| crystal | symmetry | system | functional | remark | result | experiment |
|---|---|---|---|---|---|---|
| K2Pb2AsSb | P3m1 | (11-20) surface, 8.8 Å film | hybrid DFT (HSE06) | - | surface energy σ 0.35 J m-2 | - |
| YMn6Ge6 | P6/mmm | (10-11) surface, 7.7 Å film | DFT (PBEsol) | - | D(E) averaged from about 0.2 eV below to about 0.2 eV above EF 0.626 states/eV per atom; spin polarization ratio near the Fermi energy -4.17 %; maximum local spin moment 3.005 μB | - |
| Hg2As3Br | C2/c | (110) surface, 12.1 Å film | DFT (PBEsol) | - | EA 4.59 eV | - |
| CuO₈P₂Zn₂ (001) surface | P1̄, triclinic | 18.4 Å thick film | BEEF-vdW | doubtful: it includes the strain energy of another functional's geometry | surface energy σ 0.32 J m-2 | - |
| CrV₅W₂ (100) surface | I4/mmm, tetragonal | 6.3 Å thick film | hybrid DFT (HSE06) | doubtful: it includes the strain energy of another functional's geometry | surface energy σ 3.17 J m-2 | - |
| Au₁₂CuIn₃ | P4/mmm, tetragonal | neutral indium vacancy (site 2 of 2), 32 atoms/cell | hybrid DFT (HSE06) | - | D(E) averaged from about 0.4 eV below to about 0.4 eV above EF 0.249 states/eV per atom | - |
| Al₅NbNi₂ (100) surface | I4/mmm, tetragonal | 3.9 Å thick film | EV93 | - | D(E) averaged from about 0.2 eV below to about 0.2 eV above EF 0.559 states/eV per atom | - |
| Ca₅O₆Zn | C2/m, monoclinic | substitutional sodium on the calcium site (site 3 of 3), sublattice concentration 1/20 | hybrid DFT (HSE06) | - | theoretical maximum bandgap in the neighbourhood of the Fermi energy 4.955 eV; theoretical electronic gap between occupied and empty levels 0.000 eV; net spin magnetization integrated over the cell 1 μB; maximum local spin moment 0.134 μB | - |
| hexagonal BaO₃Ti | P6₃/mmc, hexagonal | substitutional silver on the titanium site (site 1 of 2), sublattice concentration 1/6 | vdW-DF-C09 | - | net spin magnetization integrated over the cell 1 μB; maximum local spin moment 0.319 μB | - |
| AgCuF₆ | C2, monoclinic | - | SevenNet-l3i5 (machine-learned potential) | - | cell volume per atom 12.8 Å³/atom | - |
| AgCNO | P2₁/m, monoclinic | substitutional ruthenium on the silver site, sublattice concentration 1/8 | DFT (r2SCAN) | doubtful: it includes the strain energy of another functional's geometry | substitutional energy 2.46 eV | - |
| K2NaBi | P63/mmc | (10-10) surface, 9.8 Å film | HISS | - | theoretical electronic band gap 0.30 eV | - |
| MgSe₂Zn | Cm, monoclinic | neutral magnesium antisite on the zinc site (site 3 of 3), 24 atoms/cell | PBE0 | - | theoretical maximum bandgap in the neighbourhood of the Fermi energy 3.666 eV; theoretical electronic gap between occupied and empty levels 3.666 eV | - |
| sellaite (F₂Mg) | - | (100) face, 13.9 Å thick film | hybrid DFT (HSE06) | - | surface energy σ 0.72 J m-2 | - |
| CHfSiZr | P4/mmm, tetragonal | - | SevenNet-0 (machine-learned potential) | - | VRH shear modulus G 82.76 GPa; E_VRH 211.8 GPa; elastic stiffness coefficient c11 237.8 GPa; elastic stiffness coefficient c12 137.1 GPa; elastic stiffness coefficient c13 68.43 GPa; elastic stiffness coefficient c33 431.7 GPa | - |
| Nb₅PbTa₃ | Imm2, orthorhombic | - | hybrid DFT (HSE06) | doubtful: the cells may differ in a second way, such as a distortion that only some of them made, so their differences needn't come from the stated change | D(E) averaged from about 0.4 eV below to about 0.4 eV above EF 0.650 states/eV per atom; enthalpy of mixing ΔH_mix from the I4/mmm end members Nb₈Pb and Ta₈Pb -12.19 meV atom⁻¹ | - |
| CuNb₂Se₆ | C2/m, monoclinic | - | rVV10 | - | lowest q = 0 optical phonon frequency ν_opt (minus sign if imaginary) 56.53 cm-1 | - |
| InLaPdPt | P6̄m2, hexagonal | substitutional nickel on the platinum site, sublattice concentration 1/8 | r²SCAN+rVV10 | - | substitutional energy 1.46 eV | - |
| AlTa | I4₁/amd, tetragonal | - | r²SCAN+SOC | - | D(E) averaged from about 0.4 eV below to about 0.4 eV above EF 0.528 states/eV per atom | - |
| PdSr₃ | Cmcm, orthorhombic | substitutional calcium on the strontium site (14-fold site), sublattice concentration 1/18 | DFT (PBEsol) | - | substitutional energy -0.01 eV | - |
| Ru | Fm-3m | (110) surface, 16.0 Å film | AM05 | - | electron work function 4.03 eV | Ru (hexagonal close packed, P63/mmc): work function = 4.71 eV |
| Rb2MgMnF6 | P4/mmm | Ag substituting for Mg, 1 in 4 | optB88-vdW | not the ground state | net spin magnetization integrated over the cell 19 μB; maximum local spin moment 4.375 μB | - |
| BaBiSbZn | I4/mmm, tetragonal | - | DFT (PBEsol) | - | D(E) averaged from about 0.2 eV below to about 0.2 eV above EF 0.196 states/eV per atom; VRH shear modulus G 23.25 GPa; E_VRH 58.41 GPa; elastic stiffness coefficient c11 77.95 GPa; elastic stiffness coefficient c12 35.61 GPa; elastic stiffness coefficient c13 24.91 GPa | - |
| Cd₄Mg₂S₃Se₃ | P3m1, trigonal | neutral interstitial oxygen atom, 36 atoms/cell | r²SCANh | - | theoretical maximum bandgap in the neighbourhood of the Fermi energy 2.068 eV; theoretical electronic gap between occupied and empty levels 2.068 eV | - |